Simulation summary

| formula | space group | system | expt. | method | remark | result |
|---|---|---|---|---|---|---|
| SnSi2Ge3 | No. 1 | - | - | RPBE | - | calculated gap between filled and empty levels 0.000 eV |
| Ga3AlAsN3 | Pm | - | - | PBEsol | - | density 5.410 g/cm³; mean distance to the nearest neighbour 1.999 Å; lattice constant a 5.488 Å; lattice constant b 3.333 Å; lattice constant c 5.926 Å; β of the conventional cell 91.42 ° |
| SrNi2As2 (strontium nickel arsenide) | No. 139 | Ni_As⁰, +3% biaxial strain in the (001) plane of the ordered structure, 25-atom supercell, referenced to the pure elements | - | r2SCAN | doubtful: it includes the strain energy of another functional's geometry | formation energy 2.00 eV |
| HfNbTi2O8 (hafnium niobium titanium oxide) | No. 35 | v_Ti⁰ (site 2 of 2), calculated in a cell of 24 atoms | - | HSE06 | - | net spin moment of the cell 2 μB; largest spin moment on one atom 0.495 μB |
| NaLiGa2Te4 (sodium lithium gallium telluride) | No. 82 | - | - | PBEsol | - | hole mass (harmonic mean over directions) 0.385 m_e; shear modulus (Hill average) 7.71 GPa; Young's modulus (Hill average) 21.10 GPa; highest zone-centre vibration of the computed cell 264.5 cm⁻¹; Poisson's ratio (Hill average) 0.368; longitudinal speed of sound in a polycrystal 2.880 km/s |
| ordered Mg0.5Zn0.5O | - | slab cut parallel to the (110) plane, film thickness ~8 Å, {100}-oriented with respect to the parent cubic axes | - | PBEsol | - | calculated smallest direct gap 2.650 eV |
| rocksalt zirconium carbide(001) surface | No. 225 | 11.8 Å thick layer | ZrC (Fm-3m): mean surface energy 0.9 J/m² | PBE | - | surface energy 1.59 J/m² |
| ordered InSb0.75As0.25 | No. 215 | v_In⁰, 32-site supercell, all Δμ = 0 relative to the elemental phases | - | PBE | - | formation energy 2.48 eV |